DFT results

When a surface Ir atom (bonded to 9 Ir, and to Cl of the adsorbate; 0.1 Å above the adsorbate-free surface's top heavy atom; one of 2 alike) beside intact adsorbed MoOCl4 on adsorbate-free Ir (111) facet (coverage 0.98 per nm²) is calculated with RPBE ΔSCF on r2SCAN+rVV10 geometries (remark: its lab check passed, but had no case like this; partly dissociated, with a bond stretched by over 18%; at best metastable, as a reacted form is lower), the binding energy Eb of the iridium 4f7/2 level with respect to the Fermi energy after calibration to one experimental line is 60.62 eV and the iridium 4f7/2 core-electron binding energy shift (ΔCEBE) from the same level in the substrate is -0.19 eV.